Computed values

* SrB2Br8 (space group C2/c): r2SCAN+rVV10 electric field gradient Vzz at Sr 1.81 ×10²¹ V/m², asymmetry parameter of the electric field gradient at Sr 0.63, absolute value of the nuclear quadrupole coupling constant of strontium 13.4 MHz, max. NQR freq. (Sr) 2.15 MHz, electric field gradient Vzz at B -0.65 ×10²¹ V/m², asymmetry parameter of the electric field gradient at B 0.62
* Hf3Ir2Mn (space group No. 65): r2SCAN small-sphere absorption in water over the 400–700 nm range 11 μm²/μm³, small-sphere absorption in water over the 700–1350 nm range 5.1 μm²/μm³
* MnSb2Y6 (space group No. 189): r2SCAN+rVV10 maximum ρλ over the transport axes 97.4 ×10⁻¹⁶ Ω m², degree of spin polarization of the current 36 %
* C2FeN2Sr2 (space group No. 72): r2SCAN energy separation between the two highest valence bands 0.18 eV
* CCo2Ge2Zr2 (space group No. 12): r2SCAN E_f -0.56 eV per atom
* In4O12Sn3 (space group No. 2): r2SCAN shifted to the HSE06 gap refractive index in the long-wavelength limit 2.01, high-frequency dielectric constant ε∞ 4.02, RI at 589 nm 2.06, Δn(λ → ∞) 0.007, Δn at 589 nm 0.006, Abbe value 21
* Cu12NiPd3 (space group No. 123): r2SCAN average imaginary part of the interband relative permittivity (800–2500 nm) 22
* AtHgTl (space group No. 129): r2SCAN+rVV10 E_hull 32 meV atom⁻¹, D_calc 9.52 g/cm³, formation enthalpy with spin-orbit coupling -0.251 eV per atom
* Ca2Cl9Cs3Tl (space group No. 164): HSE06 calculated band gap Eg 0.91 eV
* Ca2IrPtN (space group P4/mmm): r2SCAN calculated band gap with SOC 0.00 eV
* AsLi2NaO4 (space group No. 31): GW (G0W0 from r2SCAN) calculated band gap Eg 7.80 eV
* ordered Hf0.5Ti0.5Mn (space group No. 123): r2SCAN calculated band gap with SOC 0.00 eV
* Sc3MgAu2 (space group Pmc21): r2SCAN ε2^inter(3 eV) 12, ε2^inter(5 eV) 7.9
* Au2Mg5 (space group No. 72): r2SCAN D(EF) 0.35 per eV per atom
* AgCoF3 (space group No. 12): r2SCAN+U mean-field transition temperature TMF 52 K, ΘCW -56 K, bandwidth of the spin-wave dispersion 9.3 meV, maximum spin-wave velocity 5.2 km/s
* C22H16O2 (space group Pc): r2SCAN+rVV10 calculated direct gap Eg^dir 2.46 eV